freestanding Hf0.5Zr0.5O2 membrane with (010) faces and 6 cation layers, derived from the monoclinic P21/c polymorph, Hf and Zr in alternate planes, at +3% biaxial strain, bare | r²SCAN+rVV10 (remark: not checked against measurements) | magnitude of the vacuum potential step across the slab: 0.01 eV
cubic AlN (100) slab model (rock salt, Fm-3m, 8 cation layers, no substrate), 2×2 cell, with 2 H2O taken up on each face per 32 Å² cell | r²SCAN+rVV10 (remark: not checked against measurements; it may have no barrier to the lower form; sensitive to the arrangement of H; only metastable) | magnitude of the vacuum potential step across the slab: 0.00 eV | change in ionization potential relative to the bare film (from the bulk VBM, averaged over both surfaces): -3.53 eV
vacuum-separated HfO2 (201) slab containing 8 cation planes and constructed from the antipolar orthorhombic structure (space group Pbca), indexed on a 10.0 × 5.2 × 5.0 Å cell, with 3 H2O taken up on each face per 74 Å² cell | r²SCAN on r²SCAN+rVV10 geometries (remark: not checked against measurements; sensitive to the arrangement of H) | magnitude of the vacuum potential step across the slab: 0.37 eV
a free-standing (10-11) film of 6 cation layers cut from hexagonal (P-3m1) La2O3, indexed on a 3.9 × 3.9 × 6.1 Å cell, 2×1 cell, with 3 HF taken up on each face per 55 Å² cell | LDA on r²SCAN+rVV10 geometries (remark: not checked against measurements; sensitive to the arrangement of H) | magnitude of the vacuum potential step across the slab: 0.01 eV
a free-standing (100) film of 6 cation layers cut from non-polar orthorhombic (Pbcn) ZrO2, indexed on a 5.0 × 5.6 × 5.2 Å cell, bare | r²SCAN on r²SCAN+rVV10 geometries (remark: not checked against measurements; the Pbcn crystal isn't quite a minimum; it may have no barrier to the lower form; only metastable) | magnitude of the vacuum potential step across the slab: 0.00 eV